Simulation summary

Q: What does ωB97X-D3(BJ) give for the bimolecular gas-phase exchange TiBr₄ + Al(C₂H₅)₃ → Ti(C₂H₅)Br₃ + Al(C₂H₅)₂Br?
A: The r_Ti–C (new bond in product 1) is 2.01 Å, the MBO(Ti–C) for the new bond in the first product is 1.17, the first product's Hirshfeld charge on titanium is 0.36 e, the r(Al–Br) for the bond formed in the second product is 2.27 Å, the Al–Br Mayer bond order in the second product (new bond) is 1.12 and the partial atomic charge of aluminum in the second product (Hirshfeld method) is 0.54 e.

Q: What does ωB97X-D3(BJ) give for gaseous TiEt (name: ethyltitanium)?
A: The distance from central Ti to ligand C is 2.131 Å.

Task: estimate the PBE0-D3(BJ) result for gaseous TiMe(NMe2)3.
Answer: distance from the central Ti to the ligand C atom 2.110 Å, distance from the central Ti to the ligand N atom 1.887 Å, partial charge on the central Ti from IAO population analysis 1.32 e and net Bader charge on the Ti center 2.06 e

Task: estimate the PBE0-D3(BJ) result for gaseous TiEt4.
Answer: distance from the central Ti to the ligand C atom 2.074 Å, partial charge on the central Ti from IAO population analysis 1.41 e and net Bader charge on the Ti center 1.92 e

Q: What does PBE0-D3(BJ) give for gaseous Ti(tBu)(OMe)3?
A: The distance from the central Ti to the ligand C atom is 2.094 Å, the distance from the central Ti to the ligand O atom is 1.785 Å, the partial charge on the central Ti from IAO population analysis is 1.42 e and the net Bader charge on the Ti center is 2.17 e.

Task: estimate the ωB97X-D3(BJ) result for gaseous TiMeF2⁻ (triplet, anion of: difluoro(methyl)titanium) (remark: a ground state's spin is unsure).
Answer: Ti–C distance 2.212 Å, distance from central Ti to ligand F 1.882 Å, minimum bond angle θ(C–Ti–F) 111 deg, largest ∠C–Ti–F 115 deg and θ_F-Ti-F 134 deg

Q: What does PBE0-D3(BJ) give for gaseous TiMe?
A: The distance from the central Ti to the ligand C atom is 2.107 Å, the partial charge on the central Ti from IAO population analysis is 0.46 e and the net Bader charge on the Ti center is 0.60 e.

Task: estimate the ωB97X-D3(BJ) result for gaseous Ti(CF3)(OMe)3 (name: trimethoxo(trifluoromethyl)titanium).
Answer: distance from central Ti to ligand C 2.150 Å, distance from central Ti to ligand O 1.768 Å, angle C-Ti-O 103 deg and θ_O-Ti-O 115 deg

Q: What does ωB97X-D3(BJ) give for gaseous TiCpBr⁻ (quartet, anion of: bromo(cyclopentadienyl)titanium) (remark: a ground state's spin is unsure)?
A: The distance from central Ti to ligand C is 2.347 Å, the Ti–Br distance is 2.531 Å and the Br–Ti–Cp(centroid) angle is 180 deg.

Task: estimate the ωB97X-D3(BJ) result for a reaction intermediate of Ga(CH₃)₃ + TiCl₄ → Ga(CH₃)₂Cl + Ti(CH₃)Cl₃ (ligand exchange, gas phase) (singlet, with both the old and the new bonds).
Answer: Ti–C distance (bond formed in the reaction) 2.44 Å and Ti-C MBO (bond formed on reaction) 0.53

Task: estimate the ωB97X-D3(BJ) result for the bimolecular gas-phase exchange Ti(CH₃)Cl₃ + BH₃ → TiHCl₃ + BH₂CH₃.
Answer: Ti–C bond distance (reacting bond, first reactant) 2.01 Å, Ti-C Mayer BO (reacting bond, reactant 1) 1.20, Hirshfeld charge q_Ti in reactant 1 0.45 e, length of the reacting B–H bond in the second reactant 1.20 Å, Mayer bond order of the second reactant's reacting boron–hydrogen bond 0.98 and q_Hirshfeld(B) in reactant 2 0.18 e

Task: estimate the ωB97X-D3(BJ) result for the product complex of the gas-phase silylation TiCpCl3 + SiH4 → Ti(SiH3)Cl3 + CpH (singlet).
Answer: d(Ti–C) for the bond broken by the reaction 2.84 Å, Mayer bond index of the Ti-C bond that the reaction cleaves 0.28, d(H–Si) for the bond broken by the reaction 5.79 Å, Mayer bond index of the H-Si bond that the reaction cleaves 0.00, Ti–Si distance (bond formed in the reaction) 2.50 Å and Ti-Si MBO (bond formed on reaction) 0.97

Q: What does PBE0-D3(BJ) give for gaseous Ti(iPr)(NMe2)3?
A: The distance from the central Ti to the ligand C atom is 2.124 Å, the distance from the central Ti to the ligand N atom is 1.893 Å, the partial charge on the central Ti from IAO population analysis is 1.31 e and the net Bader charge on the Ti center is 2.05 e.